Simulation summary

Formula  Space group  experiment  Functional  Calculated energy band gap [eV]
thenardite (sodium sulfate)  -  -  DD-r2SCANH  10.19
Sr3V2O8  R-3m  optical gap = 3.85 eV (rhombohedral, fundamental absorption boundary, optical absorption)  PBE  3.60
Rb2CdO2  No. 60  -  HSE06  2.68
Ba2AcBiO6  No. 148  -  HSE06  3.56
sodium telluride (Na2Te)  No. 194  -  HSE06  1.76
BaZn(SeO3)2  No. 19  BaZn(SeO3)2 (monoclinic): optical gap = 3.8 eV  r2SCANh  5.24
YSiF  No. 63  -  HSE06  0.00
Na3Ag2Br5  No. 139  -  HSEsol  2.58